Computed values

compound; case; functional; remark; result
Si3N4 on polar Al0.25Ga0.75N surfaces; "Si dangling bond (backed by three N) (charge 0; spin moment 1 μB; 1.0 Å into the amorphous Si3N4 from the interface at the N face (000-1) of Al0.25Ga0.75N; nearest its centre are Si at 0.0 Å, N at 1.8 Å and N at 1.8 Å) in a stack"; PBEsol on HSE06 geometries; "atoms' shifts narrowly missed their lab check; one small model of the interface"; "change in initial-state Si 2p binding energy caused by the defect at one atom 0.0 Å from its centre 0.15 eV; defect-induced initial-state N 1s binding-energy shift averaged over 3 atoms 1.8 Å from the defect center 0.07 eV; change in initial-state Si 2p binding energy caused by the defect at one atom 2.7 Å from its centre 0.03 eV; change in initial-state N 1s binding energy caused by the defect at one atom 2.7 Å from its centre 0.10 eV; change in initial-state Si 2p binding energy caused by the defect at one atom 2.9 Å from its centre 0.02 eV; change in initial-state Ga 2p binding energy caused by the defect at one atom 3.0 Å from its centre 0.02 eV"
amorphous InGaZnO4 generated with a cooling rate of 270 K/ps; "O atom (bonded to 1 In, 1 Ga and 1 Zn; 3.27 Å from the defect) at an O vacancy holding two H (charge +2; as one H on metal and a hydroxyl; the missing O was bonded to 2 Ga and 1 Zn; nearest metals Ga at 1.8 Å, Zn at 1.9 Å, Ga at 2.4 Å, In at 2.8 Å and Zn at 3.6 Å)"; r2SCAN meta-GGA; "such values missed their lab check; a learned potential made the glass; includes a lasting rearrangement of the glass"; "¹⁷O C_Q 4.54 MHz; asymmetry parameter η of the electric field gradient tensor 0.67"
amorphous In-Ga-Zn oxide (In:Ga:Zn = 2:1:1); "O atom (neighbours In at 2.09 Å (which has 6 O), In at 2.12 Å (4 O), In at 2.16 Å (5 O); 3.0 Å from the defect) at an O vacancy (charge +1; the missing O was bonded to 2 In and 1 Ga; nearest metals Ga at 1.8 Å, In at 2.1 Å, In at 2.4 Å, In at 2.8 Å and Ga at 3.4 Å)"; HSE06 on r²SCAN geometries; "a learned potential made the glass; this form is never the stable one in HSE06"; "s-orbital spin population in the atom's PAW sphere 0.006 electrons; p spin population ρp inside the atom's PAW sphere 0.059 electrons"
gas-phase reaction TaF5(thf) → TaF5 + THF; thf: tetrahydrofuran; a collision-limit estimate on ωB97M-V//PBE0-D3(BJ); not checked against measurements; "log10(k∞,max/s⁻¹) at 200 °C 4.6; log10(k∞,max/s⁻¹) at 300 °C 7.0; log10(k∞,max/s⁻¹) at 400 °C 8.7"